Simulation summary

Formula & Symmetry & Method & Remark & top zone-centre optical mode [1/cm] \\
\hline
monoclinic V2HfO6 & Cm & r2SCAN+U & without LO-TO splitting & 829 \\